- TaN/ZnS (001) Schottky contact: r2SCAN with HSE06 band edges (remark: this method failed a lab check: a barrier's change between two contacts on one III–V crystal; this method failed a lab check: a barrier's change between two nitrides or other such compounds on Si or Ge) electron Schottky barrier 1.46 eV, hole Schottky barrier 1.90 eV
- fcc Au (110) contact on hexagonal AlN (11-20), fit 2: r2SCAN+rVV10 with HSE06 band edges (remark: this method failed a lab check: a barrier's change between two metals on one substrate) electron Schottky barrier 3.10 eV, hole Schottky barrier 2.54 eV
- fcc Ag (100) contact on tetragonal YPO4 (100), fit 2: r2SCAN+rVV10 with HSE06 band edges (remark: this method failed a lab check: a barrier's change between two metals on one substrate) electron Schottky barrier 3.28 eV, hole Schottky barrier 4.59 eV
- Fm-3m Pt(100) on Fm-3m NaBr(100): r2SCAN+rVV10 with HSE06 band edges (remark: this method failed a lab check: a barrier's change between two metals on one substrate) electron Schottky barrier 2.14 eV, hole Schottky barrier 3.19 eV
- B2 TbMg (100) contact on rhombohedral InF3 (10-14): r2SCAN+rVV10 with HSE06 band edges (remark: this method failed a lab check: a barrier's change between two metals on one substrate; 4f levels left out) electron Schottky barrier -0.188 eV, hole Schottky barrier 6.63 eV
- hexagonal YCu5 (0001) contact on α-Mg3Sb2 (10-11): r2SCAN+rVV10 with HSE06 band edges (remark: this method failed a lab check: a barrier's change between two metals on one substrate) electron Schottky barrier 0.0555 eV, hole Schottky barrier 0.462 eV
- trigonal PtSe2 (0001) contact on trigonal MgCl2 (0001): r2SCAN+rVV10 with HSE06 band edges (remark: this method failed a lab check: a barrier's change between two metals on one substrate) electron Schottky barrier 2.93 eV, hole Schottky barrier 4.07 eV
- body-centered tetragonal In (001) contact on tetragonal HgCdTe2 (001) [zincblende (100)]: r2SCAN+rVV10 with HSE06 band edges (remark: this method failed a lab check: a barrier's change between two metals on one substrate) electron Schottky barrier -0.0820 eV, hole Schottky barrier 0.514 eV
- fcc Co (100) contact on cubic CaO (100): r2SCAN+rVV10 with HSE06 band edges (remark: this method failed a lab check: a barrier's change between two metals on one substrate) electron Schottky barrier 2.17 eV, hole Schottky barrier 3.14 eV
- VSi2/Si (111) Schottky contact: r2SCAN with HSE06 band edges electron Schottky barrier 0.552 eV, hole Schottky barrier 0.567 eV; vs measured: VSi2 on Si: Schottky barrier for electrons = 0.64 eV (n-type, polycrystalline contact, (111) and (100) faces, XPS)
- P63/mmc La(0001) on Fm-3m CaF2(111), fit 2: r2SCAN+rVV10 with HSE06 band edges (remark: this method failed a lab check: a barrier's change between two metals on one substrate) electron Schottky barrier 1.92 eV, hole Schottky barrier 7.58 eV
- fcc Al (111) contact on rhombohedral Al2O3 (0001): r2SCAN+rVV10 with HSE06 band edges (remark: this method failed a lab check: a barrier's change between two metals on one substrate) electron Schottky barrier 4.10 eV, hole Schottky barrier 4.10 eV; vs measured: Al on Al2O3: Schottky barrier for electrons = 1.92 eV (film, glow-discharge-grown oxide in Al-Al2O3-Al junction, higher-barrier interface, photoemission)
- NbC/GaP (100) Schottky contact: r2SCAN with HSE06 band edges (remark: this method failed a lab check: a barrier's change between two contacts on one III–V crystal; this method failed a lab check: a barrier's change between two nitrides or other such compounds on Si or Ge) electron Schottky barrier 1.05 eV, hole Schottky barrier 1.18 eV
- MgO (001) (rock salt type) covered by Hf (0001): r2SCAN+rVV10 with HSE06 band edges electron Schottky barrier 2.42 eV
- oP10-CrB4 (101) contact on cubic CaS (100): r2SCAN+rVV10 with HSE06 band edges (remark: this method failed a lab check: a barrier's change between two metals on one substrate) electron Schottky barrier 1.38 eV, hole Schottky barrier 2.01 eV
- P63/mmc Co(10-10) on Pnma NdBO3(100): r2SCAN+rVV10 with HSE06 band edges (remark: this method failed a lab check: a barrier's change between two metals on one substrate; 4f levels left out) electron Schottky barrier 2.67 eV, hole Schottky barrier 3.75 eV
- cubic Ir (111) contact on monoclinic HgCdO2 (100): r2SCAN+rVV10 with HSE06 band edges (remark: this method failed a lab check: a barrier's change between two metals on one substrate) electron Schottky barrier 0.229 eV, hole Schottky barrier 1.62 eV
- Ru/BAs (001) Schottky contact: r2SCAN with HSE06 band edges (remark: this method failed a lab check: a barrier's change between two contacts on one III–V crystal; this method failed a lab check: a barrier's change between two nitrides or other such compounds on Si or Ge) electron Schottky barrier 1.28 eV, hole Schottky barrier 0.477 eV
- orthorhombic Co2Si (100) contact on cubic In2O3 (100): r2SCAN+rVV10 with HSE06 band edges (remark: this method failed a lab check: a barrier's change between two metals on one substrate) electron Schottky barrier -0.165 eV, hole Schottky barrier 2.77 eV
- Pbam Y4C5(010) on Fm-3m SrS(100): r2SCAN+rVV10 with HSE06 band edges (remark: this method failed a lab check: a barrier's change between two metals on one substrate) electron Schottky barrier 0.762 eV, hole Schottky barrier 2.65 eV
- L12 HfIr3 (100) contact on cubic ZnS (100), fit 2: r2SCAN+rVV10 with HSE06 band edges (remark: this method failed a lab check: a barrier's change between two metals on one substrate) electron Schottky barrier 1.81 eV, hole Schottky barrier 1.59 eV
- Sb/InGaP2 (110) Schottky contact: r2SCAN with HSE06 band edges (remark: this method failed a lab check: a barrier's change between two contacts on one III–V crystal; this method failed a lab check: a barrier's change between two nitrides or other such compounds on Si or Ge) electron Schottky barrier 0.842 eV, hole Schottky barrier 0.891 eV
- orthorhombic Nb2B3 (010) contact on rhombohedral KLaO2 (10-11), fit 2: r2SCAN+rVV10 with HSE06 band edges (remark: this method failed a lab check: a barrier's change between two metals on one substrate) electron Schottky barrier 1.50 eV, hole Schottky barrier 3.63 eV
- P6222 NbSi2(10-11) on P63mc AlN(10-10): r2SCAN+rVV10 with HSE06 band edges (remark: this method failed a lab check: a barrier's change between two metals on one substrate) electron Schottky barrier 2.68 eV, hole Schottky barrier 2.96 eV
- Fm-3m Rh(100) on Fm-3m MgO(100): r2SCAN+rVV10 with HSE06 band edges (remark: this method failed a lab check: a barrier's change between two metals on one substrate) electron Schottky barrier 3.73 eV, hole Schottky barrier 2.97 eV
- orthorhombic V3B4 (001) contact on rock-salt MgO (100), fit 2: r2SCAN+rVV10 with HSE06 band edges (remark: this method failed a lab check: a barrier's change between two metals on one substrate) electron Schottky barrier 2.10 eV, hole Schottky barrier 4.60 eV
- Pm-3m SrHg(110) on Pnma Sn2S3(101): r2SCAN+rVV10 with HSE06 band edges (remark: this method failed a lab check: a barrier's change between two metals on one substrate) electron Schottky barrier 0.536 eV, hole Schottky barrier 0.687 eV
- fcc Ag (110) contact on antiperovskite Sr3BiN (110): r2SCAN+rVV10 with HSE06 band edges (remark: this method failed a lab check: a barrier's change between two metals on one substrate) electron Schottky barrier 0.440 eV
- Pm-3m FeCo(110) on Pnma SrHfO3(001): r2SCAN+rVV10 with HSE06 band edges (remark: this method failed a lab check: a barrier's change between two metals on one substrate) electron Schottky barrier 1.38 eV, hole Schottky barrier 4.36 eV
- bcc Mo (100) contact on tetragonal ZrO2 (001), fit 2: r2SCAN+rVV10 with HSE06 band edges (remark: this method failed a lab check: a barrier's change between two metals on one substrate) electron Schottky barrier 1.24 eV, hole Schottky barrier 4.45 eV
- bcc W (110) contact on cubic ZnS (110): r2SCAN+rVV10 with HSE06 band edges (remark: this method failed a lab check: a barrier's change between two metals on one substrate) electron Schottky barrier 0.669 eV, hole Schottky barrier 2.73 eV
- trigonal Ag2F (10-10) contact on tetragonal Nd2O2Te (103): r2SCAN+rVV10 with HSE06 band edges (remark: this method failed a lab check: a barrier's change between two metals on one substrate; 4f levels left out) electron Schottky barrier 2.05 eV, hole Schottky barrier 0.123 eV